DFT results

r²SCAN-D4//ωB97X-D3(BJ) gives gaseous PtMe3(OH) (name: hydroxotrimethylplatinum) (remark: not checked against measurements) a vertical ionization energy of 8.44 eV, an adiabatic IP (cation undergoes rearrangement) of 7.76 eV, a vertical first electron affinity of 0.41 eV, an EA (adiabatic, anion made up of loosely associated fragments) of 1.50 eV and a vertical detachment energy (VDE) of the anion as a loosely bound fragment complex of 2.70 eV. LC-ωPBE-D3(BJ)/SMD//B3LYP-D4 with no outer waters predicts that the aqueous conversion of [CaCl(OH)(H2O)5] (distorted pentagonal bipyramidal, singlet) to [CaCl(OH)(H2O)3] (trigonal bipyramidal, singlet) (mass-balanced with liquid-phase water) (remark: not checked against measurements) has a standard Gibbs energy difference (products − reactants) at 25 °C of 4.8 kJ/mol. PBE0-D3(BJ)/SMD//B3LYP-D4 gives aqueous Si-N scission with HF as the etching species (Si(OH)₃-NHSi(CH₃)₃ cluster for SiCN) (extra explicit waters: 3, etchant: 1 M, mechanism: associative) (remark: this method missed its lab check; the change with temperature is unreliable; ωB97M-V's Si-N barriers are far below those from measured etch rates) a log10 of the per-bond transition state theory rate in s⁻¹ at 80 °C in 1 M etchant of 7.2. HSE06 gives a Cu_Hf center in ordered Hf₀.₅Zr₀.₅O₂ in Pc, No. 7 (polar orthorhombic phase, Hf and Zr in alternate (001) planes, charge -2, spin 1/2, about C1 symmetry, nucleus: O with 1 Cu at 1.99 Å, 1 Hf at 2.08 Å and 1 Zr at 2.09 Å, 1.99 Å from the atom with the most spin, mean of 2 alike) a smallest-magnitude principal value of the ¹⁷O hyperfine tensor of -28.6 MHz, a ¹⁷O principal hyperfine coupling constant (middle by magnitude) of -29.0 MHz, a largest-magnitude principal value of the ¹⁷O hyperfine tensor of -60.4 MHz and a core correction A1c to the ¹⁷O Fermi-contact hyperfine coupling of 7.96 MHz. r²SCAN+rVV10 gives an O atom (in C5H2F6O2; bonded to C, and to Si of the surface; accepting an H bond from O) of reacted hexafluoroacetylacetone (enol) (turned into C6H5F6O2 (with CH3 from the slab, on Si)) on am-SiO₂ with a surface concentration of 4.1 Si-CH₃ moieties per nm² (adsorption density 0.69 nm⁻²) (remark: one small patch, and a learned potential made the glass; other products may be lower) an O–C bond length of 1.42 Å, an O–Si(surf) bond length of 1.65 Å, a r(H···A) as hydrogen-bond acceptor from O–H of 1.99 Å and a z − z(top heavy atom of the adsorbate-free surface) of -1.1 Å. PBEsol ΔSCF on r²SCAN+rVV10 geometries predicts that an O atom (bonded to C, and to Mo of the surface) of intact adsorbed benzaldehyde on pristine Mo(110) (adsorption density 0.89 nm⁻²) (remark: its lab check passed, but had no case like this) has an EB(O 1s) (EF = 0, calibrated to one experimental line) of 531.09 eV. r2SCAN gives Be,O-codoped wurtzite Al₀.₆₇Sc₀.₃₃N with 2.08% of the cation sites occupied by Be and 2.08% of the anion sites by O (cell and ions relaxed to zero stress, single Al₃₁Sc₁₆BeN₄₇O SQS cell) (remark: not checked against measurements) a lattice parameter a of 3.263 Å and a c lattice parameter of 5.002 Å. PBEsol predicts that P42/nmc Hf₀.₅Zr₀.₅O₂ containing 3.12 cation% La, 3.12 cation% Sc and compensating vacancies on 1.56% of O sites (cell and ions relaxed to zero stress, single Hf₁₅Zr₁₅LaScO₆₃ SQS cell) (remark: not checked against measurements; the tetragonal cell is distorted, and is tetragonal only on average) has a smallest pseudocubic lattice constant of 5.088 Å, a bpc (apc ≤ bpc ≤ cpc) of 5.092 Å and a max(apc, bpc, cpc) of 5.178 Å. ωB97M-V/SMD//B3LYP-D4 predicts that the aqueous cleavage of the Si-N bond of Si(NH2)3-NHSi(OH)3 (a cluster model of silicon nitride) by F⁻ (3 further explicit waters, etchant at 1 mol/L, associative path) (remark: this method missed its lab check; ωB97M-V's Si-N barriers are far below those from measured etch rates) has a gas-phase electronic energy component of the Gibbs free energy of activation at 25 °C of -83.8 kJ/mol, a ΔΔG‡_solv (continuum model, 25 °C) of 57.1 kJ/mol, a zero-point correction to the Gibbs free energy barrier at 25 °C of 14.4 kJ/mol, a thermal enthalpy component of the free energy barrier at 25 °C of -5.5 kJ/mol and an entropic contribution (−TΔS‡) to the Gibbs free energy of activation at 25 °C of 67.8 kJ/mol. r2SCAN predicts that a Fe_Al center in α-aluminum oxide (charge state 0, 5 unpaired spins) has an off-center displacement of Fe of 0.08 Å. RPBE//rev-vdW-DF2 gives the IrF dissociation step (IrF(a) → Ir(a) + F(a)) on Ir(211) with an existing boron adlayer of 16.4 atoms/nm² (in-plane cell area 1.09 nm²) (remark: this method puts whole depositions too far uphill; the surface itself rearranges; an adsorbed state may be short-lived) a ΔrE for separately adsorbed species of -0.86 eV. ωB97M-V//ωB97X-D3(BJ) gives the splitting of a free ZrCl₂I molecule into neutral ZrCl₂ and I fragments (remark: not checked against measurements) a bond cleavage energy at 0 K of 3.68 eV. r²SCAN+rVV10//rev-vdW-DF2 predicts that the reaction CH2CHCHCH* → CHCHCHCH* + H* on Si-terminated tetragonal MoSi2(112) (remark: the same calculation in rev-vdW-DF2 missed its lab check; the surface itself rearranges) has an Ea from the adsorbed reactant of 1.52 eV. LAK with a full core hole on r²SCAN geometries predicts that an O atom (neighbours Ga at 1.86 Å (which has 4 O), In at 2.16 Å (6 O), In at 2.17 Å (6 O)) in In-Ga-Zn oxide (amorphous, 1:2:1 metal atomic ratio) (non-defective cell, melt-quench realization 3, spectrum broadened by 1 eV, photon energies calibrated using the experimental ZnO peak) (remark: such values missed their lab check; a learned potential made the glass) has an O K-edge absorption onset at a cross section of 0.25 Mb of 532.08 eV, a center of gravity of the O K-edge absorption from 528 to 548 eV of 538.46 eV, an O K-edge NEXAFS peak position (1st of 3) of 534.9 eV, an O K-edge NEXAFS peak energy (2nd peak out of 3) of 538.7 eV and an O K-edge photoabsorption peak location (no. 3 of 3) of 545.1 eV. CCSD(T)//ωB97X-D3(BJ) gives dissociative electron ionisation of isolated AlH₃(NH₃) (products: AlH₃, NH₃⁺, 2 e⁻) (remark: not checked against measurements) a thermodynamic threshold energy at 0 K of 11.26 eV. r²SCAN on r²SCAN+rVV10 geometries gives a surface Ru atom (bonded to H and 9 Ru, and to Si of the adsorbate; 1.1 Å below the adsorbate-free surface's top heavy atom) beside intact adsorbed SiH3 on Ru(0001)-p(2×2)-O (θ = 1/4, hcp sites) (adsorption density 0.99 nm⁻²) (remark: at best metastable, as a reacted form is lower) an initial-state Bader charge of Ru (no core hole) of -0.07 e and an atoms-in-molecules (AIM) charge on Ru with the core vacancy present and its charge counted of -0.35 e.